Computed values

When the gas-phase reaction Sc(OEt)3 + H2O → Sc(OH)(OEt)2 + EtOH is calculated with transition-state theory on PBE0-D3(BJ) (remark: not checked against measurements; the saddle lies below the separated products; the reactants first form a complex; the barrier from the reactants' complex may be much higher), the log10 of the effective first-order rate constant in s⁻¹ for 100 Pa of coreactant at 200 °C is 6.8. When the gas-phase reaction Ga(Me-amd)3 + H2O → Ga(OH)(Me-amd)2 + HMe-amd (Me-amd: N,N'-dimethylacetamidinato) is calculated with transition-state theory on ωB97M-V//PBE0-D3(BJ) (remark: not checked against measurements; the saddle lies below the separated products; the reactants first form a complex; the barrier from the reactants' complex may be much higher), the log10 of the effective first-order rate constant in s⁻¹ for 100 Pa of coreactant at 200 °C is 5.6, the log10 of the effective first-order rate constant in s⁻¹ for 100 Pa of coreactant at 300 °C is 4.8 and the log10 of the effective first-order rate constant in s⁻¹ for 100 Pa of coreactant at 400 °C is 4.3.